DFT results

HfZrO4 in Pc, W_Hf–V_Hf center, polar orthorhombic phase, Hf and Zr in alternate (001) planes, charge -3, spin 1/2, about C1 symmetry, nucleus: Zr with 7 O at 2.04 to 2.27 Å, 3.49 Å from the atom with the most spin by PBEsol on HSE06 geometries (remark: hardly checked against measurements for such a metal; the isotropic part lacks core polarization) => Zr-91 spin-dipolar hyperfine constant A_dip (A∥ = A_iso + 2A_dip) 0.30 MHz
monoclinic ZrO2 in P21/c, Nb_Zr center, charge -1, spin 1, about C1 symmetry, nucleus: Zr with 7 O at 2.07 to 2.26 Å, 3.43 Å from the atom with the most spin by PBEsol on HSE06 geometries (remark: hardly checked against measurements for such a metal; the isotropic part lacks core polarization) => Zr-91 spin-dipolar hyperfine constant A_dip (A∥ = A_iso + 2A_dip) 0.21 MHz
α-quartz SiO2 in P3221, Sn_Si–Zr_Si center, charge +1, spin 1/2, about C1 symmetry, nucleus: Zr with 6 O at 1.89 to 2.74 Å, part of the defect, 2.33 Å from the atom with the most spin by PBEsol on HSE06 geometries (remark: the isotropic part lacks core polarization) => Zr-91 spin-dipolar hyperfine constant A_dip (A∥ = A_iso + 2A_dip) 0.19 MHz
monoclinic HfO2 in P21/c, Zr on Hf's site next to interstitial O, charge -1, spin 1/2, about C1 symmetry, nucleus: Zr with 8 O at 2.06 to 2.38 Å, part of the defect, 2.35 Å from the atom with the most spin by PBEsol on HSE06 geometries (remark: this charge is never the stable one; the isotropic part lacks core polarization) => Zr-91 spin-dipolar hyperfine constant A_dip (A∥ = A_iso + 2A_dip) -0.36 MHz
ZrSiO4 in I41/amd, Al_Si–P_Si center, charge +1, spin 1/2, about Cs symmetry, nucleus: Zr with 8 O at 2.07 to 2.30 Å, 2.23 Å from the atom with the most spin by DD-PBE0 on HSE06 geometries (remark: the isotropic part lacks core polarization) => Zr-91 spin-dipolar hyperfine constant A_dip (A∥ = A_iso + 2A_dip) 0.61 MHz